r2SCAN molecular dynamics run on initially bare amorphous HfO2, with O replaced by 2 F at 5.0 per nm², recoil ejection of HfF5 from the surface, HfF5 with its shared ligands kicked outward normal to the surface, its Hf bonded to 1 surface F atoms and its F atoms making 4 bonds to surface Hf, Hf 1.87 Å under the uppermost atom, 1.19 nm², 0 K, one run at 13.05 eV recoil (remark: a learned potential made the glass) finished: kinetic energy of the HfF5 along the normal (at 158.9 fs) = 4.87 eV, kinetic energy of the HfF5 along the normal (at 187.05 fs) = 4.62 eV, kinetic energy of the HfF5 along the normal (at 214.05 fs) = 4.45 eV